- an O vacancy near the interface of amorphous ZrO2 on amorphous SiO2, 5.6 Å into the amorphous ZrO2 from interface 1, at a site bonded to 3 Zr: HISS (remark: one site in one model; the glass itself may hold the carrier; the same calculation in HSE06 missed its lab check) transition level above valence band of amorphous ZrO2 (+1/0) 5.09 eV
- amorphous InGaZnO4 (cooled at 270 K/ps), O atom (bonded to 2 In and 1 Ga; to 2 In, 1 Ga and 1 Zn without the defect; 3.46 Å from the defect) at interstitial H (charge +1; as a hydroxyl; nearest metals Zn at 2.6 Å, Zn at 2.6 Å, Zn at 2.7 Å, In at 2.9 Å and Ga at 3.1 Å): LAK on r2SCAN geometries (remark: such values missed their lab check; a learned potential made the glass) quadrupole coupling C_Q of ¹⁷O 2.83 MHz
- interstitial molecular O2 in amorphous In-Ga-Zn-O with In:Ga:Zn of 4:2:3, charge -2, as a peroxide ion, with O bonded to Zn at 1.98 Å, Zn at 2.09 Å, and O bonded to Zn at 1.98 Å, Zn at 2.16 Å: r2SCAN (remark: a learned potential made the glass; in a larger cell the conduction band may take its electrons) O-O bond length 1.484 Å, highest harmonic wavenumber of the defect's atoms, with the host held 849 cm-1, mean Bader charge of that O -0.71 e
- atomic N adsorbed on hydroxylated hexagonal La2O3(0001), with 10.0 OH per nm², coverage 0.83 per nm²: rev-vdW-DF2//r2SCAN+rVV10 (remark: not checked against measurements; one of several forms of this termination; the surface is metastable, as it has a lower form; a bond of the surface opens) adsorption energy (negative if bound) -2.29 eV, adsorption energy (against half a free N2 molecule) 2.87 eV
- diamond cubic Si in Fd-3m, interstitial Fe, charge +1, spin 3/2, about C3v symmetry, nucleus: Si with 4 Si at 2.36 to 2.42 Å and 1 Fe at 2.70 Å, 2.7 Å from the atom with the most spin, mean of 3 alike: DD-PBE0 on HSE06 geometries net spin on the atom (in its Voronoi cell) 0.022 electrons
- clean RuAl(110) slab, N atom (bonded to 2 H and N, and to Ru of the surface; one of 2 alike) of intact adsorbed N2H4, coverage 1.00 per nm²: r2SCAN on r2SCAN+rVV10 geometries Bader charge of N (ground state) -0.80 e, Bader charge of N (with the core hole, counting its charge) -1.02 e, adsorbate's gain of Bader electrons with the core hole (which overstates the charge transfer) 0.69
- surface-bound Ni(CH3N(CH2)CH2CH2N(CH3)CH3) on NiSi (111), Ni/Si-terminated: optB88-vdW//rev-vdW-DF2 (remark: the same calculation in rev-vdW-DF2 missed its lab check) formation energy (against Ni(s), CH4(g), NH3(g) and H2(g)) 3.26 eV
- HCOOH* fragmentation step giving HCO* + OH* on an Ru(10-15) slab: RPBE//rev-vdW-DF2 activation barrier from the adsorbed reactant 0.43 eV, energy of the transition state relative to the gas-phase reactant -0.10 eV
- O-covered Mo(110) (0.50 ML, threefold sites, 2×1), Si atom (in SiH2; bonded to 2 H, and to 2 O of the surface) of reacted SiH2I2 (split into SiH2 (on O) and 2 × I (on Mo)), coverage 0.89 per nm²: RPBE ΔSCF on r2SCAN+rVV10 geometries (remark: not checked against measurements; other products may be lower) core-level Si 2p3/2 binding-energy shift (relative to Si bonded to 2 H and 2 I in gaseous SiH2I2, after adding the adsorbate-free surface's work function) -1.15 eV
- Si0.5Ge0.5(100)-(2×1), with one H on each dimer atom, then modified (H replaced by F: 0.8 per nm²), recoil ejection of F from the surface, kick along the outward normal to the F atom, which has 1 F-Si bond to the surface and lies 0.06 Å below the highest atom, 1.22 nm² cell at 0 K, one trajectory after a recoil of 6.773 eV: r2SCAN molecular dynamics gain in potential energy (at 6.77 fs) 1.50 eV, gain in potential energy (at 14.83 fs) 3.11 eV, gain in potential energy (at 23.83 fs) 4.18 eV, gain in potential energy (at 35.83 fs) 5.02 eV, gain in potential energy (at 49.33 fs) 5.46 eV, gain in potential energy (at 64.33 fs) 5.56 eV
- gaseous RhCl2(NH2), name: amidodichlororhodium: B2GP-PLYP-D3(BJ)//ωB97X-D3(BJ) (remark: not checked against measurements; a ground state's spin is unsure; spin-contaminated; an electronic state is unsure) vertical ionization energy 9.53 eV
- SiH(SiH3)2-Cl + H2O (aqueous Si-Cl cleavage assisted by HF, cluster model of halogen-etched Si), 3 further explicit waters, etchant at 1 mol/L, associative path: r2SCAN-D4/SMD//B3LYP-D4 (remark: this method missed its lab check; no saddle was found, so a constrained structure stands in for it) Gibbs energy of the first transition state relative to the separated reactants (Si-O forms, 25 °C) 37.6 kJ/mol
- AlSb, P substituting for Al: DD-RSH-CAM emission width at 300 K (electron capture at charge +1) 0.20 eV
- diamond-cubic Ge in Fd-3m, Cu on Ge's site, charge -3, no free-carrier scattering, 1e20 defects/cm³: r2SCAN + T-matrix and Boltzmann transport (remark: this method missed its lab check on dopants that give free carriers; sensitive to a small gap between the defect's levels) lattice thermal conductivity at 200 K 56.3 W/(m K), lattice thermal conductivity at 400 K 31.3 W/(m K), lattice thermal conductivity at 600 K 21.8 W/(m K)
- amorphous indium gallium zinc oxide with an atomic ratio of In:Ga:Zn = 2:1:1, In atom (bonded to 6 O at 2.08 to 2.24 Å), defect-free, quenched sample 1: HSE06 on r2SCAN geometries (remark: such values missed their lab check, which had only other elements; a learned potential made the glass) quadrupole coupling C_Q of ¹¹⁵In 216 MHz
- gaseous SeH(NEtMe): PBE0-D3(BJ) Se-H distance (centre to ligand) 1.487 Å, Se-N distance (centre to ligand) 1.842 Å, intrinsic atomic orbital charge on the central Se 0.14 e, Bader charge on the central Se 0.45 e
- gaseous NH2Br⁺, doublet, cation of: bromoamine: ωB97X-D3(BJ) Hirshfeld charge on the N atom 0.01 e, Hirshfeld charge on each H atom 0.23 e, Hirshfeld charge on the Br atom 0.53 e, Hirshfeld spin population on the N atom 0.51, Hirshfeld spin population on each H atom 0.02, Hirshfeld spin population on the Br atom 0.45
- Cl-transfer step from adsorbed CH3Cl to the Rh(111) surface, CH3Cl* → CH3* + Cl*: harmonic transition-state theory on RPBE//rev-vdW-DF2 log10 of the forward rate constant in s⁻¹ (200 °C) 3.0, log10 of the forward rate constant in s⁻¹ (300 °C) 4.8, log10 of the forward rate constant in s⁻¹ (400 °C) 6.1, log10 of the backward rate constant in s⁻¹ (300 °C, per site at unit coverages) -2.0, log10 of the reaction probability per collision from the gas (300 °C) -11.3
- gas-phase ligand-exchange reaction BCl3 + SiH4 → BHCl2 + SiH3Cl: PBE0-D3(BJ)//ωB97X-D3(BJ) (remark: not checked against measurements) reaction enthalpy at 298 K -10.8 kJ/mol
- freestanding (111)-oriented Hf0.5Zr0.5O2 thin film 8 cation layers thick, cut from the ferroelectric orthorhombic Pca2_1 phase, polar axis c, Hf and Zr in alternate planes, bare: PBEsol on r2SCAN+rVV10 geometries (remark: not checked against measurements) energy of the crystal that it was cut from relative to the bulk monoclinic (P21/c) phase 55.2 meV per cation, vacuum level at the polarization's positive face minus that at its negative face -2.83 eV
- a-InGaO (In:Ga = 1:2), In atom (neighbours O at 2.09, 2.09 and 2.28 Å; nearest metal Ga at 3.04 Å; 2.22 Å from the defect) with the most spin in its sphere at an O vacancy holding one H (charge 0; as H on metal; the missing O was bonded to 2 In and 1 Ga; nearest metals Ga at 1.8 Å, In at 2.2 Å, In at 2.3 Å, Ga at 3.0 Å and Ga at 3.4 Å): HSE06 on r2SCAN geometries (remark: not checked against measurements; a learned potential made the glass; this method's Ga and In couplings were 30 to 70% too small in two measured radicals; the isotropic part lacks core polarization; this form is never the stable one in HSE06) isotropic ¹¹⁵In hyperfine coupling 7772 MHz, principal ¹¹⁵In hyperfine value (smallest in size) 7674 MHz, principal ¹¹⁵In hyperfine value (middle in size) 7677 MHz, principal ¹¹⁵In hyperfine value (largest in size) 7966 MHz
- the gas-phase ion-pair formation e⁻ + FNO → NF⁺ + O⁻ + e⁻: PBE0-D3(BJ)//ωB97X-D3(BJ) (remark: not checked against measurements) thermochemical threshold energy at 0 K 16.62 eV
- gas-phase dissociative electron attachment e⁻ + SeEtF → SeF + C2H5⁻: B2GP-PLYP-D3(BJ)//ωB97X-D3(BJ) (remark: not checked against measurements) thermochemical threshold energy at 0 K 2.96 eV
- corundum (Al2O3), As substituting for O, charge -1, no free-carrier scattering, 1e20 defects/cm³, averaged over directions: r2SCAN + T-matrix and Boltzmann transport (remark: this method missed its lab check on dopants that give free carriers; the defect's scattering is probably a little low) lattice thermal conductivity at 300 K (with only the defect's force-constant change) 27.0 W/(m K)
- gas-phase dissociation ZnMe(OSiMe3)⁻ → Zn(OSiMe3) + CH3⁻: ωB97M-V//ωB97X-D3(BJ) (remark: not checked against measurements; the ion is at best metastable) dissociation energy at 0 K 3.18 eV
- interstitial N at the coincidence interface of Al3Sc(111) with N-terminated WC-type TaN(0001), one solute atom per 0.87 nm², matched at 1:4 surface cells, rotated by 0°, TaN strained by -1.6% and -1.6%: PBEsol (remark: the same calculation in r2SCAN missed its lab check; an idealized interface, with no sites tried inside the TaN; the conductor would break within itself first; the fracture surfaces are metastable) Rice-Wang change in the work of separation per solute atom (negative if embrittling) (solute on the TaN fracture surface) 1.68 eV
- amorphous indium gallium zinc oxide with an atomic ratio of In:Ga:Zn = 3:1:2, In atom (bonded to 5 O; to 6 O without the defect; 2.54 Å from the defect) at interstitial H (charge +1; as a hydroxyl; nearest metals Zn at 2.5 Å, In at 2.5 Å, Zn at 2.7 Å, In at 2.8 Å and Ga at 3.5 Å): r2SCAN (remark: not checked against measurements; a learned potential made the glass; includes a lasting rearrangement of the glass; without the cell's charged background, about 0.2 eV higher per unit of positive charge; with the core hole its sign may differ) initial-state In 1s binding-energy shift (relative to its element's mean in the defect-free film) -0.06 eV, initial-state In 1s binding-energy shift (relative to the same atom without the defect) 0.33 eV
- amorphous In-Ga-Zn oxide (In:Ga:Zn = 2:1:2), O atom (bonded to 1 In and 3 Zn at 1.90 to 2.52 Å), defect-free, quenched sample 4: r2SCAN (remark: such values missed their lab check; a learned potential made the glass) quadrupole coupling C_Q of ¹⁷O -2.79 MHz, field-gradient asymmetry η 0.68
- gaseous TiH3⁺, triplet, rearranged, cation of: titanium trihydride: ωB97X-D3(BJ) Hirshfeld charge on the Ti atom 0.97 e, least positive Hirshfeld charge on one H atom -0.14 e, most positive Hirshfeld charge on one H atom 0.09 e, Hirshfeld spin population on the Ti atom 1.96, lowest Hirshfeld spin population on one H atom -0.01, highest Hirshfeld spin population on one H atom 0.03
- wurtzite AlN with Lu on 16.7% of the cation sites, (0001) film at -3% biaxial strain, one quasi-random Al40Lu8N48 cell, lowest unconstrained path found for polarization reversal in 48 formula units: HSE06 on r2SCAN+rVV10 geometries (remark: not checked against measurements) switching barrier 76.9 meV per formula unit
- gas-phase reaction Ti(nPr)(NMe2)3 → TiH(NMe2)3 + propene: r2SCAN-D4//PBE0-D3(BJ) (remark: not checked against measurements) activation enthalpy at 298 K (one step) 140.1 kJ/mol
- bare W(110), acetone adsorbed, 1.13 nm² cell: transition-state theory on optB88-vdW//r2SCAN+rVV10 (remark: not checked against measurements; the adsorbed molecule has a nearly broken bond) Arrhenius activation energy of molecular desorption (250 °C) 1.89 eV, log10 of the rate constant of molecular desorption in s⁻¹ (150 °C) -3.8, log10 of the rate constant of molecular desorption in s⁻¹ (250 °C) 0.6, log10 of the rate constant of molecular desorption in s⁻¹ (350 °C) 3.5, log10 of the rate constant of molecular desorption in s⁻¹ (450 °C) 5.5